Calculated properties

r2SCAN run on Co₃GaMg₂, (101̄0) thin film, ~8 Å thick, indexed on the ordered crystal's axes finished: net magnetization = 0.77 μ_B/atom
r2SCAN run on Hf₂N₅NbZr₂ in I4mm, tetragonal, substitutional C impurity at the N site (CN) (next to 4 Hf and 2 Zr), sublattice concentration 1/25 finished: cell parameter a = 3.199 Å, c-axis lattice parameter = 22.77 Å, avg. dopant–NN distance (6 neighbors) = 2.261 Å, per-atom volume change ΔV/V0 = 0.317 %
mBEEF run on ScSnTe in P4/nmm, tetragonal, substitutional Ti impurity at the Sc site (TiSc), sublattice concentration 1/8 (remark: doubtful: it includes the strain energy of another functional's geometry) finished: ΔE_sub = 1.25 eV
HSE06 run on Co₅Fe₂Ge in Pbam, orthorhombic, (100)-oriented surface, t_film = 4.9 Å finished: net magnetization = 1.92 μ_B/atom
HSE06 run on Co₂Ga₃Ni in P4/mmm, tetragonal, (110)-oriented surface, t_film = 3.9 Å finished: density of states N(E) averaged over approximately EF ± 0.2 eV = 0.270 states/eV per atom, DOS spin polarization near EF = -2.31 %, highest spin magnetic moment among all atomic sites = 1.854 μ_B
PBEsol run on AsLa₂Pd₂Si in P6̄m2, hexagonal (remark: without LO-TO splitting) finished: top zone-centre optical mode = 292 1/cm
r2SCAN run on CsRu2As2 in I4/mmm finished: density of states N(E) averaged over approximately EF ± 0.2 eV = 0.640 states/eV per atom
N12-SX run on Bi₃PS₃ in P2₁/m, monoclinic, (010)-oriented surface, t_film = 10.2 Å finished: conduction band minimum below the vacuum level = 4.33 eV
PBEsol run on Ir₃La₂MnSi₄ in C222, orthorhombic finished: cell parameter a = 5.867 Å, unit-cell parameter b = 5.871 Å, c-axis lattice parameter = 9.992 Å
PBEsol run on BaGePRh₂, (100) thin film, around 8 angstroms thick, outermost rhodium swapped out for cobalt finished: average nearest-neighbor distance ⟨dNN⟩ = 2.446 Å, vertical distance between the top and bottom atoms = 7.353 Å, distance from a substituted site to the nearest host atom in the film = 2.143 Å
RS-DDH run on GeN₂Sr in I4̄2d, tetragonal, neutral antisite Ge on the Sr sublattice (GeSr), 32 atoms per supercell finished: calculated largest energy gap near the Fermi level = 2.784 eV, calculated HOMO-LUMO gap = 2.784 eV
PBEsol run on CoIr₃Pd₂Y₈ in Pm, monoclinic finished: formation enthalpy = -0.66 eV atom⁻¹